At the rev-vdW-DF2 level, CHCF₂_ads on rhodium (100) shows a Bader charge on the adsorbate (net) of -0.48 e, a ΔWF on adsorption, 1.16 nm² per adsorbate of 0.17 eV and a highest harmonic wavenumber of the adsorbate of 2928 1/cm.
According to r²SCAN+rVV10, H₂O₂ on the clean bixbyite In₂O₃(111) surface (molecular adsorbate, areal density 0.56 nm⁻²) (remark: at best metastable, as a reacted form is lower in r2SCAN+rVV10) has a Bader charge on the adsorbate (net, positive for electron loss) of -0.03 e and a shift in the local vacuum level above the surface upon adsorption of -0.10 eV.
At the rev-vdW-DF2 level, SiH₂I₂* on Si-terminated C54-TiSi₂(111) with 4.4 preadsorbed CH₃CH(CH₃)O* per nm² (cell cross-section 1.36 nm^2) (remark: the surface itself rearranges; the layer rearranges into a lower form than its reference; an adsorbed state may be short-lived; the search may have missed a lower arrangement of the layer) shows a Bader charge on the adsorbate (net) of 0.03 e, a ΔΦ (after minus before adsorption) of 0.00 eV and a highest harmonic wavenumber of the adsorbate of 2200 1/cm.
At the rev-vdW-DF2 level, AlH3(N(CH3)3) adsorbed on Al-terminated Al3Ta(110) precovered with 17.2 Al per nm² (cell cross-section 1.4 nm^2) shows a Bader charge on the adsorbate (net) of -0.91 e, a ΔΦ (after minus before adsorption) of -1.28 eV and a highest harmonic wavenumber of the adsorbate of 3048 1/cm.
According to rev-vdW-DF2, Co(Me-amd)2 adsorbed on Si-terminated CoSi2(111) precovered with 6.1 Co per nm² (1.49 nm² cell, Me-amd: N,N'-dimethylacetamidinate) has a Bader charge on the adsorbate (net) of -0.33 e, a ΔΦ (after minus before adsorption) of -1.30 eV and a highest harmonic wavenumber of the adsorbate of 3041 1/cm.
According to rev-vdW-DF2, MoF₆ adsorbed on Mo(110) with a precoverage of 10.7 CO nm⁻² (cell cross-section 1.12 nm^2) has a Bader charge on the adsorbate (net) of -0.93 e, a ΔΦ (after minus before adsorption) of 0.09 eV and a highest harmonic wavenumber of the adsorbate of 700 1/cm.
At the rev-vdW-DF2 level, an adsorbed F atom on the Si-terminated TaSi₂(101̄2) surface precovered with 2.6 SiCl/nm² (cell cross-section 1.53 nm^2) shows a Bader charge on the adsorbate (net) of -0.87 e, a ΔΦ (after minus before adsorption) of 0.14 eV and a highest harmonic wavenumber of the adsorbate of 600 1/cm.
According to rev-vdW-DF2, ScCp3 adsorbed on Al/Sc-terminated Al3Sc(111) precovered with 2.5 (Cp) per nm² (2.03 nm² cell) (remark: the surface itself rearranges; an adsorbed state may be short-lived) has a Bader charge on the adsorbate (net) of -0.17 e, a ΔΦ (after minus before adsorption) of -0.64 eV and a highest harmonic wavenumber of the adsorbate of 3196 1/cm.
At the rev-vdW-DF2 level, atomic Cl adsorbed on Co/Si-terminated CoSi(100) precovered with 16.2 Si per nm² (1.17 nm² cell) (remark: the surface itself rearranges; the layer rearranges into a lower form than its reference; the layer is metastable) shows a Bader charge on the adsorbate (net) of -0.74 e, a ΔΦ (after minus before adsorption) of 0.46 eV and a highest harmonic wavenumber of the adsorbate of 325 1/cm.
According to rev-vdW-DF2, atomic Rh adsorbed on Si-terminated MnP-type RhSi(011) (axes b < a < c) precovered with 15.2 Si per nm² (cell cross-section 1.58 nm^2) has a Bader charge on the adsorbate (net) of -0.79 e, a ΔΦ (after minus before adsorption) of 0.01 eV and a highest harmonic wavenumber of the adsorbate of 182 1/cm.
According to rev-vdW-DF2, the SiH₂SiH₂ adsorbate on a Sc/Si-terminated ScSi(010) slab (bulk axes c < a < b) has a Bader charge on the adsorbate (net) of -1.26 e, a ΔWF on adsorption, 1.16 nm² per adsorbate of 1.07 eV and a highest harmonic wavenumber of the adsorbate of 2011 1/cm.
At the r²SCAN+rVV10 level, the PH₃ adsorption complex on clean Ag(111) (molecular adsorbate, areal density 0.87 nm⁻²) shows a Bader charge on the adsorbate (net, positive for electron loss) of 0.14 e and a change in surface work function due to the adsorbate of -0.61 eV.
According to rev-vdW-DF2, SiH2I adsorbed on Si-terminated tetragonal MoSi2(112) precovered with 4.0 N(CH3)2 per nm² (1.24 nm² cell) has a Bader charge on the adsorbate (net) of -0.19 e, a ΔΦ (after minus before adsorption) of 0.49 eV and a highest harmonic wavenumber of the adsorbate of 2158 1/cm.
At the rev-vdW-DF2 level, P adatom on the Al-terminated (101̄1) surface of Ni₂Al₃ shows a Bader charge on the adsorbate (net) of -2.04 e, a ΔWF on adsorption, 1.21 nm² per adsorbate of 0.21 eV and a highest harmonic wavenumber of the adsorbate of 282 1/cm.
According to rev-vdW-DF2, SiH₃ adsorbed on the Si-terminated Mo₃Si(110) surface precovered with 14.8 Si atoms/nm² (cell cross-section 1.35 nm^2) (remark: the surface itself rearranges; the layer has a lower arrangement that the search missed) has a Bader charge on the adsorbate (net) of 0.09 e, a ΔΦ (after minus before adsorption) of -0.03 eV and a highest harmonic wavenumber of the adsorbate of 2150 1/cm.
According to rev-vdW-DF2, SiH₃SiHSiH₃ on the Ni-terminated (100) surface of δ-Ni₂Si (axes b < a < c) bearing 5.7 Cl atoms per nm² (cell cross-section 1.05 nm^2) has a Bader charge on the adsorbate (net) of 0.29 e, a ΔΦ (after minus before adsorption) of -0.66 eV and a highest harmonic wavenumber of the adsorbate of 2186 1/cm.
At the rev-vdW-DF2 level, Ir(acac)3(ads) on Ir(211) at a precoverage of 5.5 O nm⁻² (1.82 nm² cell, acac: acetylacetonate) (remark: the layer rearranges into a higher form than its reference, and a lower one may exist; the search may have missed a lower arrangement of the layer) shows a Bader charge on the adsorbate (net) of 0.36 e, a ΔΦ (after minus before adsorption) of -2.16 eV and a highest harmonic wavenumber of the adsorbate of 3114 1/cm.
According to rev-vdW-DF2, H adsorbed on the Si-terminated (112) surface of tetragonal WSi₂ with 7.2 preadsorbed F atoms per nm² (cell cross-section 1.24 nm^2) (remark: the surface itself rearranges; may include a further rebuilding of the surface) has a Bader charge on the adsorbate (net) of -0.28 e, a ΔΦ (after minus before adsorption) of -0.02 eV and a highest harmonic wavenumber of the adsorbate of 1837 1/cm.
According to rev-vdW-DF2, Si₃H₈* on Si-terminated PtSi(011) (b < a < c) at a preadsorbed Si coverage of 15.8 nm⁻² (cell cross-section 1.58 nm^2) (remark: the search may have missed a lower arrangement of the layer) has a Bader charge on the adsorbate (net) of -0.05 e, a ΔΦ (after minus before adsorption) of -0.06 eV and a highest harmonic wavenumber of the adsorbate of 2151 1/cm.
According to r²SCAN+rVV10, dimethylamine adsorbed on an adsorbate-free Au(111) surface (molecular adsorbate, areal density 0.86 nm⁻²) (remark: the real surface's reconstruction is left out) has a Bader charge on the adsorbate (net, positive for electron loss) of 0.17 e and a change in surface work function due to the adsorbate of -0.94 eV.
According to r²SCAN+rVV10, SiMe3Cl adsorbed on bare α-Al2O3(1-102) (molecular adsorbate, areal density 0.82 nm⁻²) (remark: at best metastable, as a reacted form is lower in r2SCAN+rVV10) has a Bader charge on the adsorbate (net, positive for electron loss) of -0.01 e and a shift in the local vacuum level above the surface upon adsorption of -0.75 eV.
According to rev-vdW-DF2, AlH(CH3)2 adsorbed on Al-terminated RuAl(100) precovered with 1.9 tmm per nm² (1.07 nm² cell, tmm: trimethylenemethane) has a Bader charge on the adsorbate (net) of -0.35 e, a ΔΦ (after minus before adsorption) of 0.04 eV and a highest harmonic wavenumber of the adsorbate of 2992 1/cm.
According to rev-vdW-DF2, SiH2I adsorbed on Si-terminated NbSi2(10-12) precovered with 7.8 CH3 per nm² (1.53 nm² cell) (remark: the surface itself rearranges; an adsorbed state may be short-lived; may include a further rebuilding of the surface) has a Bader charge on the adsorbate (net) of -0.52 e, a ΔΦ (after minus before adsorption) of 0.44 eV and a highest harmonic wavenumber of the adsorbate of 2015 1/cm.
According to rev-vdW-DF2, AlI3 adsorbed on Al-terminated γ-TiAl(110) precovered with 3.7 CH3CH(CH3)O per nm² (1.37 nm² cell) (remark: the surface itself rearranges; the layer rearranges into a higher form than its reference, and a lower one may exist; it may split as it lands; the search may have missed a lower arrangement of the layer) has a Bader charge on the adsorbate (net) of -1.20 e, a ΔΦ (after minus before adsorption) of 0.93 eV and a highest harmonic wavenumber of the adsorbate of 294 1/cm.